Q: What does transition-state theory on optB88-vdW//r2SCAN+rVV10 (no better than guessing on published processes) give for the initial uptake of bis(cyclopentadienyl)cobalt after the inhibitor (dimethylamino)trimethylsilane (100 Pa; a full layer wherever it stays) on bare Cu(111) versus methylated amorphous SiO2 (a model of SiOCH), with 2.8 Si-CH3 and 1.4 OH per nm² (10 Pa precursor partial pressure) (remark: r2SCAN+rVV10 missed its lab check on sticking probabilities; first steps on ideal surfaces, not a film's selectivity; one patch of a glass that a learned potential made; the slab may have a lower form; this approach missed its lab check on selectivity; uptake on Cu(111) may be too high)?
A: The orders of magnitude by which uptake on Cu(111) is faster than on SiOCH at 150 °C is 9.6, the orders of magnitude by which uptake on Cu(111) is faster than on SiOCH at 250 °C is 7.4 and the orders of magnitude by which uptake on Cu(111) is faster than on SiOCH at 350 °C is 6.0.

Task: estimate the r2SCAN+rVV10 result for a 5-atom Pd cluster on Co(0001) (lowest form found, unreacted with the surface) (remark: this method missed its lab check; a larger cell may hold a lower, longer shape; this method wrongly makes the bulk metal magnetic).
Answer: energy per atom relative to the bulk metal 0.20 eV

Q: What does CCSD(T)//PBE0-D3(BJ) give for the gas-phase reaction HfCl3(acac) → HfCl3 + acac (acac: acetylacetonato) (remark: not checked against measurements)?
A: The enthalpy of bond dissociation at 298 K is 537.3 kJ mol⁻¹.

Q: What does LC-ωPBE-D3(BJ)/SMD//B3LYP-D4 give for the aqueous cleavage of the Si-O bond of Si(OSiH3)F2-OSiH3 (a cluster model of SiO2) by H2O2 (keeping its O-O bond) (3 further explicit waters, etchant at 1 mol/L, associative path) (remark: this method missed its lab check; the change with temperature is unreliable)?
A: The log10(k_Eyring/s⁻¹) per bond at 80 °C with 1 mol/L etchant is -0.4.

Task: estimate the r2SCAN result for one impact of a neutral 5 eV Ar atom on graphite(0001) (incident at 60° from the normal, on a line that passes 1.62 Å from C at the top and 0.99 Å from C at the top, slab at 0 K, at the moment of the greatest force on the projectile) (remark: not checked against measurements; one trajectory, not a mean).
Answer: system potential energy measured from that of the unperturbed target and the free projectile 0.95 eV

Task: estimate the rev-vdW-DF2 result for the reaction Mo((CH3)3CN)2(N(CH3)2)2* → Mo((CH3)3CN)2(CH3NCH2)(N(CH3)2)* + H* on Mo(110) (remark: this method missed its lab check).
Answer: activation barrier relative to the adsorbed reactant 0.42 eV and transition-state energy referenced to the vapor-phase reactant -4.26 eV

Q: What does r2SCAN+rVV10 give for an individual He atom on a suspended single-layer h-BN membrane with an isolated nitrogen monovacancy (the relaxed defect's two sides differ, and one is called the upper, in its physisorption well on the upper side)?
A: The height above the sheet's mid-plane is 2.88 Å, the in-plane radial distance r from the defect center is 2.21 Å, the QTAIM charge of He is 0.00 e, the minimum interatomic distance d_min between guest helium and the sheet's boron is 3.32 Å, the minimum interatomic distance d_min between guest helium and the sheet's nitrogen is 3.28 Å and the largest shift in position of a sheet atom is 0.01 Å.

Q: What does r2SCAN give for an In atom (bonded to 4 O and 1 H; to 5 O without the defect; 1.90 Å from the defect) at interstitial H (charge -1; as H on metal; nearest metals In at 1.7 Å, In at 1.9 Å, In at 2.7 Å, In at 2.8 Å and In at 3.4 Å) in amorphous In-Zn-O with In:Zn = 1:1 (remark: not checked against measurements; a learned potential made the glass; usually not the lowest form at this charge; without the cell's charged background, about 0.2 eV higher per unit of positive charge; with the core hole its sign may differ)?
A: The initial-state indium 1s core-electron binding energy minus its mean value in the film without defects is 0.39 eV and the initial-state contribution to the In 1s binding energy shift, referenced to the same atom with no defect present is 0.30 eV.

Q: What does LDA give for Ge-substituted Pca2₁ Hf0.5Zr0.5O2, 6.25% of cation sites ((001) thin film under -2% epitaxial strain, equal biaxial, one Hf15Zr15Ge2O64 SQS supercell, single-domain, Cartesian 1 along the longest lattice vector of the polar cell, 3 along +P with fluorite as the zero of polarization) (remark: not checked against measurements)?
A: The stiffness coefficient C44 is 89 GPa, the stiffness coefficient C55 is 95 GPa and the stiffness coefficient C66 is 142 GPa.

Q: What does PBE0-D3(BJ)//ωB97X-D3(BJ) give for the gas-phase dissociative electron attachment e⁻ + FeCpCl(CO) → FeCp(CO)⁻ + Cl (remark: not checked against measurements; a ground state's spin is unsure)?
A: The thermodynamic threshold (T = 0 K) is 2.69 eV.

Task: estimate the r2SCAN on HSE06 geometries result for the complex formed by a N interstitial defect and a substitutional As impurity in diamond cubic silicon (Fd-3m, no. 227) (charge +1, spin 1/2, about C1 symmetry, nucleus: Si with 4 Si at 2.36 to 2.45 Å, 5.67 Å from the atom with the most spin) (remark: this charge is never the stable one).
Answer: Voronoi atomic spin population ρ 0.066 electrons

Task: estimate the r2SCAN result for a Re substitutional on Sn in rutile tin dioxide (P4_2/mnm, no. 136) (in the q = +3 charge state) (remark: such values missed their lab check).
Answer: initial-state ΔEB(O 1s) w.r.t. perfect crystal (avg. of 2 atoms at r = 1.9 Å from defect center, lower-valued of 2 site types at this r) 2.05 eV, average initial-state O 1s core-level shift (CLS, binding-energy scale) from pristine bulk for 4 atoms in the shell 1.9 Å from the defect center, higher in value of the shell's 2 environments 2.39 eV, initial-state O 1s core-level shift (CLS) in binding energy vs. pristine bulk, mean over 4 atoms 3.6 Å from the defect centre 0.95 eV and initial-state O 1s core-level shift (CLS) in binding energy vs. pristine bulk, mean over 3 atoms 3.7 Å from the defect centre 1.23 eV

Task: estimate the r2SCAN result for C_i at the 90° C-core Shockley partial in the basal plane of silicon carbide (P6_3mc, no. 186) (4H polytype, Burgers vector 1/3⟨1-100⟩, line along ⟨11-20⟩, glide plane (0001), core structure: glide set, with the double-period reconstruction, one defect per 12.3 Å of line).
Answer: core-centre distance of the minimum-energy site, charge 0 0.4 Å and Voronoi excess volume, before segregation, of its most favourable core site at charge 0 -0.2 %

Q: What does r2SCAN+rVV10//rev-vdW-DF2 give for the reaction MoO(OH)Cl2* → MoOCl2* + OH* on Si-terminated Mo5Si3(110) (remark: the same calculation in rev-vdW-DF2 missed its lab check; a bond is so stretched that an adsorbate may be little more than its pieces; the barrier may be far too high, as the path may not begin at the reactant's lowest pose; no saddle, as the path falls straight to the products)?
A: The forward barrier on the proposed reaction coordinate, measured from the adsorbed reactant is 0.43 eV.

Q: What does r2SCAN+rVV10 give for layered hexagonal Al0.67Sc0.33N alloyed with La (8.33% of the cation sublattice), flat layers imposed (epitaxial constraint: wurtzite-phase (0001), biaxial strain +1%, single quasirandom configuration, Al28Sc16La4N48) (remark: the same calculation in HSE06 missed its lab check)?
A: The calculated band gap Eg (counting any defect levels) is 1.47 eV.

Q: What does PBE0-D3(BJ)//ωB97X-D3(BJ) give for gaseous AlMe2I (name: iododimethylaluminium) (remark: not checked against measurements)?
A: The AEA is 0.66 eV and the VDE of the anion is 1.56 eV.